When gaseous WCl(NH2)⁻ (anion of: amidochlorotungsten) is calculated with ωB97M-V//ωB97X-D3(BJ), the 2S+1 (ground state) is 4.

We ran ωB97M-V//ωB97X-D3(BJ) on gaseous Mo(CO)3(NH3)⁻ (anion of: amminetricarbonylmolybdenum) and found that its 2S+1 (ground state) is 2.

When gaseous Nb(O)Me (name: methyloxoniobium) is calculated with ωB97M-V//ωB97X-D3(BJ), the 2S+1 (ground state) is 3.

We ran ωB97M-V//ωB97X-D3(BJ) on gaseous TaFCl3⁻ (anion of: trichlorofluorotantalum) (remark: spin-contaminated) and found that its 2S+1 (ground state) is 1.